Simulation summary

According to PET-OMat-S (machine-learned potential), NbPt (No. 62) has an energy of formation of -0.54 eV/atom.
At the PET-OMat-S (machine-learned potential) level, Mo3Ir2NiSi3 (P3m1) shows an energy of formation of 0.00 eV/atom.
According to SevenNet-l3i5 (machine-learned potential), Lu4Co2NiZn (No. 166) (at the lattice parameters of Sc4Co2NiZn) has an elastic constant C44 of 41.58 GPa, a Poisson's ratio (Hill average) of 0.397, a longitudinal speed of sound in a polycrystal of 4.115 km/s, a transverse speed of sound in a polycrystal of 1.702 km/s and an elastic Debye temperature of 226.1 K.
At the PBEsol0 level, MgMoN2 (P63/mmc) shows a calculated band gap of 2.09 eV.
According to GGA-PBEsol, Li2ZnGeS2Se2 (No. 42) has an energy of formation of -0.81 eV/atom.
According to SevenNet-l3i5 (machine-learned potential), Cr6AlP (No. 200) has a lowest optical phonon at the zone centre (negative if imaginary) of 177.9 cm⁻¹.
At the PBEsol+DMFT level, Sr2CaRuO6 (No. 87) (biaxially strained by -0.8% in the (001) plane) shows a largest lasting moment of a d shell in the paramagnet of 1.425 μB and a largest instantaneous moment of a d shell of 2.088 μB.
According to GGA-PBEsol, MgBe3S3Se (Pmm2) (remark: doubtful) has a mean electron mass of 0.41 m_e.
According to r²SCAN, V3PdCu (No. 107) ((001)-plane biaxial strain: +3%, cell clamped out of plane) has a density of states within about 0.2 eV of the Fermi level of 0.846 states/eV per atom, an energy relative to the unstrained cell of 28.66 meV/atom and a mean in-plane stress, positive in tension of 11.02 GPa.
According to PBEsol+D3(BJ), stannite Cu2CdGeSe4 (No. 121) (biaxially strained by -3% in the (100) plane) has a volume of 21.9 Å³/atom.
According to PET-OMat-S (machine-learned potential), NaLaIn2I6 (No. 146) has an energy of formation of -1.18 eV/atom.
At the rigid-ion Morse (force field) level, SrCaTi4O10 (P1) (-3% biaxial strain in the (100) plane) shows an energy relative to the unstrained cell of 18.12 meV/atom and a mean in-plane stress, positive in tension of -7.590 GPa.
According to SCAN, Mo2CrMn (No. 225) has an energy of formation of 0.17 eV/atom.
At the r²SCAN level, Ni2Pd4Cu3In3 (No. 156) (under 3 GPa) (remark: doubtful: the average over energy may be far from the value at the Fermi level itself, and can even change the other way) shows a density of states within about 0.4 eV of the Fermi level of 0.505 states/eV per atom.
According to r2SCAN+D3(BJ), 4H-SnS2 (P63mc) has a lattice constant a of 3.659 Å, a lattice constant c of 11.90 Å, a density of 4.401 g/cm³, a mean distance to the nearest neighbour of 2.569 Å, a shortest distance from Sn to its first shell of neighbours of 2.568 Å and a longest distance from Sn to its first shell of neighbours of 2.569 Å. In the lab, it shows a = 3.65, c = 11.8 Å (berndtite-4H). In the lab, SnS2 (berndtite, P-3m1) shows a density of 4.5 g/cm³ (synthetic).
According to HSE, Gd3AlO (No. 115) has a net moment of 0.00 μB/atom.